Crystal, Symmetry, Case, Functional, Remark, Result
As1 In2 P1, "P4/mmm, #123", sheared by +1.5% between the [001] and [110] axes, r2SCAN, "doubtful: the k-mesh, or the interpolation on it, may be too coarse", strain-induced change in total energy 0.194 meV per atom; shearing stress (τ) 0.288 GPa
As1 Be2 P3 Si2, "C2, #5", -, PBEsol, -, electron effective mass m* 0.32 m_0
CaLa2O4 (calcium lanthanum oxide), "Cmcm, #63", -, SevenNet-l3i5 (machine-learned potential), -, E_form -3.16 eV/atom
Ag3CuSe2 (silver copper selenide), "R-3m, #166", -, vdW-DF3-opt1, doubtful: it includes the strain energy of another functional's geometry, E − E(R32) 154.3 meV per atom
SrPtBr6, R-3, -, r2SCAN, -, E_form -1.21 eV/atom
Bi1 Ge2 Sc1 Te5, "P3m1, #156", (0001) in-plane biaxial strain of -1%, rev-vdW-DF2, -, directionally averaged hole effective mass (harmonic mean) 0.186 m_0; strain-induced change in total energy 1.553 meV per atom; mean biaxial stress (tension positive) -0.810 GPa
TiSe3, Cmcm, on the lattice of TiS3, r2SCAN+D3(BJ), -, mean nearest-neighbour distance 2.471 Å; first-shell ⟨d⟩ at the Se site 2.544 Å
Zn2MgWO6, P21/c, -, HSE06+BSE, -, lowest direct exciton binding energy 1.076 eV; energy of the lowest optically active exciton 3.559 eV; energy at which optical absorption first reaches 10 per micrometre 3.564 eV; reflectivity R(λ = 589 nm) 16.54 %; index of refraction at 589 nm 2.371
C1 N2 O3 Ti12, "Cmm2, #35", at a pressure of 7.5 GPa, PBEsol, -, density of states within about 0.4 eV of the Fermi energy 0.520 states/eV per atom
Zr-Co-Ni compound ZrCoNi6, "P4/mmm, #123", -, r2SCAN+rVV10, -, E_form -0.14 eV/atom
FeSi, Pm-3m, -, LDA, -, atomic volume 10.0 Å3/atom
Zr-Ru-Fe-Al compound ZrRuFeAl, "F-43m, #216", -, r2SCAN, -, maximum local spin moment 1.240 μ_B